DFT results

low-density amorphous InGaZnO4 (4.75 g/cm³), O atom (bonded to 2 Ga and 1 Zn; 2.91 Å from the defect) at an O vacancy holding one H (charge -1; as H on metal; the missing O was bonded to 2 In and 1 Ga; nearest metals Ga at 1.7 Å, In at 1.9 Å, Ga at 3.3 Å, Zn at 3.6 Å and In at 3.7 Å) / r²SCAN (remark: not checked against measurements; a learned potential made the glass; it may ionize in a larger cell; metals trap two of the electrons, and in HSE06 such forms are almost never as stable as charge +1; without the cell's charged background, about 0.2 eV higher per unit of positive charge; with the core hole its sign may differ) / initial-state O 1s binding-energy shift (relative to its element's mean in the defect-free film): -0.05 eV / initial-state O 1s binding-energy shift (relative to the same atom without the defect): 0.09 eV
amorphous oxide with a metal composition of In:Ga:Zn = 2:1:1, O atom (bonded to 1 In and 2 Ga; 3.56 Å from the defect) at an O vacancy (charge 0; the missing O was bonded to 3 In and 1 Ga; nearest metals In at 1.5 Å, In at 1.9 Å, Ga at 2.4 Å, In at 2.8 Å and Zn at 3.2 Å) / r²SCAN (remark: not checked against measurements; a learned potential made the glass; includes a lasting rearrangement of the glass; with the core hole its sign may differ) / initial-state O 1s binding-energy shift (relative to its element's mean in the defect-free film): 0.09 eV / initial-state O 1s binding-energy shift (relative to the same atom without the defect): 0.10 eV
amorphous oxide with a metal composition of In:Ga:Zn = 1:2:1, O atom (of a hydroxyl; neighbours In at 2.21 Å (which has 6 O), In at 2.25 Å (5 O); H at 0.977 Å; 0.98 Å from the defect) at interstitial H (charge +1; as a hydroxyl; nearest metals Ga at 2.4 Å, In at 2.6 Å, In at 2.7 Å, In at 2.9 Å and In at 3.0 Å) / r²SCAN (remark: not checked against measurements; a learned potential made the glass; without the cell's charged background, about 0.2 eV higher per unit of positive charge; with the core hole its sign may differ) / initial-state O 1s binding-energy shift (relative to its element's mean in the defect-free film): 0.27 eV / initial-state O 1s binding-energy shift (relative to the same atom without the defect): 0.60 eV
amorphous In-Ga-Zn oxide (In:Ga:Zn = 5:1:3), O atom (bonded to 4 In; 3.50 Å from the defect) at an O vacancy (charge +2; the missing O was bonded to 4 In; nearest metals In at 2.1 Å, In at 2.4 Å, In at 2.5 Å, In at 2.6 Å and Zn at 3.7 Å) / r²SCAN (remark: not checked against measurements; a learned potential made the glass; without the cell's charged background, about 0.2 eV higher per unit of positive charge; with the core hole its sign may differ) / initial-state O 1s binding-energy shift (relative to its element's mean in the defect-free film): 0.09 eV / initial-state O 1s binding-energy shift (relative to the same atom without the defect): 0.04 eV
amorphous oxide with a metal composition of In:Ga:Zn = 1:3:2, O atom (bonded to 1 In and 2 Ga; 2.44 Å from the defect) at interstitial H (charge -1; as a hydroxyl; nearest metals Ga at 2.4 Å, Zn at 2.6 Å, In at 2.9 Å, Zn at 3.0 Å and Zn at 3.0 Å) / r²SCAN (remark: not checked against measurements; a learned potential made the glass; metals trap two of the electrons, and in HSE06 such forms are almost never as stable as charge +1; includes a lasting rearrangement of the glass; without the cell's charged background, about 0.2 eV higher per unit of positive charge; with the core hole its sign may differ) / initial-state O 1s binding-energy shift (relative to its element's mean in the defect-free film): 0.14 eV / initial-state O 1s binding-energy shift (relative to the same atom without the defect): 0.22 eV
amorphous In-Zn-O with In:Zn = 1:1, O atom (bonded to 4 In; 3.94 Å from the defect) at interstitial H (charge -1; as H on metal; nearest metals In at 1.8 Å, In at 2.0 Å, In at 2.9 Å, In at 2.9 Å and In at 3.0 Å) / r²SCAN (remark: not checked against measurements; a learned potential made the glass; usually not the lowest form at this charge; without the cell's charged background, about 0.2 eV higher per unit of positive charge; with the core hole its sign may differ) / initial-state O 1s binding-energy shift (relative to its element's mean in the defect-free film): 0.22 eV / initial-state O 1s binding-energy shift (relative to the same atom without the defect): 0.00 eV
amorphous In-Zn oxide (In:Zn = 1:3), O atom (bonded to 4 Zn; 3.42 Å from the defect) at an O vacancy holding one H (charge +1; as H on metal; the missing O was bonded to 1 In and 3 Zn; nearest metals Zn at 1.9 Å, In at 2.1 Å, Zn at 2.3 Å, Zn at 2.8 Å and Zn at 3.2 Å) / r²SCAN (remark: not checked against measurements; a learned potential made the glass; without the cell's charged background, about 0.2 eV higher per unit of positive charge; with the core hole its sign may differ) / initial-state O 1s binding-energy shift (relative to its element's mean in the defect-free film): 0.17 eV / initial-state O 1s binding-energy shift (relative to the same atom without the defect): 0.25 eV
amorphous In-Ga-Zn oxide (In:Ga:Zn = 4:2:3), O atom (bonded to 1 In and 2 Ga; 2.58 Å from the defect) at interstitial H (charge +1; as a hydroxyl; nearest metals Ga at 2.5 Å, In at 2.5 Å, In at 2.6 Å, Ga at 2.7 Å and In at 2.8 Å) / r²SCAN (remark: not checked against measurements; a learned potential made the glass; without the cell's charged background, about 0.2 eV higher per unit of positive charge; with the core hole its sign may differ) / initial-state O 1s binding-energy shift (relative to its element's mean in the defect-free film): -0.02 eV / initial-state O 1s binding-energy shift (relative to the same atom without the defect): 0.05 eV